Computed values

When CdMgSSe (R3m) is calculated with r2SCANh, the calculated band gap is 2.29 eV.